DFT results

Task: estimate the r²SCAN+rVV10 result for La₈Ge₃Te₄S (R3̄m, no. 166).
Answer: ρ × λ (worst axis) 36.1 ×10⁻¹⁶ Ω m²

Task: estimate the DFT-r2SCAN result for Zn₂Ga₅Al₄ (P1̄, no. 2).
Answer: ρ × λ (worst axis) 7.48 ×10⁻¹⁶ Ω m²

Task: estimate the DFT-r2SCAN result for SrRuGa₆ (P4/mmm, no. 123).
Answer: ρ × λ (worst axis) 18.1 ×10⁻¹⁶ Ω m²

Q: What does DFT-r2SCAN give for Sc₂ZrRu₅Si₂ (P4/mbm, no. 127)?
A: The ρ × λ (worst axis) is 17.3 ×10⁻¹⁶ Ω m².

Task: estimate the DFT-r2SCAN result for Sc₄Ni₂RuGa (R3̄m, no. 166).
Answer: ρ × λ (worst axis) 15.9 ×10⁻¹⁶ Ω m² and spin polarization P of the electric current -11 %

Q: What does DFT-r2SCAN give for LaAgHg (P6̄m2, no. 187)?
A: The ρ × λ (worst axis) is 21.5 ×10⁻¹⁶ Ω m².

Q: What does DFT-r2SCAN give for MgPd₈Cu₂ (C2/m, no. 12)?
A: The ρ × λ (worst axis) is 17.6 ×10⁻¹⁶ Ω m².

Q: What does DFT-r2SCAN give for Sr₂Ag₄In₃Al (P4̄m2, no. 115)?
A: The ρ × λ (worst axis) is 20.0 ×10⁻¹⁶ Ω m².

Task: estimate the DFT-r2SCAN result for PdPtAl₃ (P3m1, no. 156).
Answer: ρ × λ (worst axis) 26.3 ×10⁻¹⁶ Ω m²

Q: What does DFT-r2SCAN give for Pd₃Sb₂Se₂ (C2/m, no. 12)?
A: The ρ × λ (worst axis) is 32.6 ×10⁻¹⁶ Ω m².

Q: What does DFT-r2SCAN give for La₂PtZn₃ (Pmm2, no. 25)?
A: The ρ × λ (worst axis) is 26.8 ×10⁻¹⁶ Ω m².

Q: What does DFT-r2SCAN give for Sc₂AgAu₂Zn₃ (P4̄m2, no. 115)?
A: The ρ × λ (worst axis) is 13.5 ×10⁻¹⁶ Ω m².

Task: estimate the DFT-r2SCAN result for KNa₉Tl₃ (C2/m, no. 12).
Answer: ρ × λ (worst axis) 34.0 ×10⁻¹⁶ Ω m² and spin polarization P of the electric current 19 %

Q: What does DFT-r2SCAN give for SrYIn₂ (P4/mmm, no. 123)?
A: The ρ × λ (worst axis) is 20.1 ×10⁻¹⁶ Ω m².

Q: What does DFT-r2SCAN give for BaZn₂Sn₂ (P4/nmm, no. 129)?
A: The ρ × λ (worst axis) is 85.1 ×10⁻¹⁶ Ω m².

Q: What does DFT-r2SCAN give for BaSrIn (C2/m, no. 12)?
A: The ρ × λ (worst axis) is 183 ×10⁻¹⁶ Ω m² and the spin polarization P of the electric current is 95 %.

Task: estimate the DFT-r2SCAN result for Fe₅AlSi₄ (P4/mmm, no. 123).
Answer: ρ × λ (worst axis) 29.7 ×10⁻¹⁶ Ω m²

Task: estimate the DFT-r2SCAN result for Ti5O2 (C2/c).
Answer: ρ × λ (worst axis) 40.3 ×10⁻¹⁶ Ω m²

Task: estimate the DFT-r2SCAN result for Sc2TiN3 (I4/mmm).
Answer: ρ × λ (worst axis) 14.9 ×10⁻¹⁶ Ω m²

Q: What does DFT-r2SCAN give for Nb2BeB (Amm2)?
A: The ρ × λ (worst axis) is 17.1 ×10⁻¹⁶ Ω m².

Q: What does DFT-r2SCAN give for Mg2Co (Fddd)?
A: The ρ × λ (worst axis) is 21.0 ×10⁻¹⁶ Ω m² and the spin polarization P of the electric current is 88 %.

Q: What does DFT-r2SCAN give for MgCoSi₃ (Cmmm, no. 65)?
A: The ρ × λ (worst axis) is 30.2 ×10⁻¹⁶ Ω m².

Task: estimate the DFT-r2SCAN result for TiAu₄Zn (C2/m, no. 12).
Answer: ρ × λ (worst axis) 28.5 ×10⁻¹⁶ Ω m²

Task: estimate the DFT-r2SCAN result for Ag4Au8In (Pmm2).
Answer: ρ × λ (worst axis) 16.9 ×10⁻¹⁶ Ω m²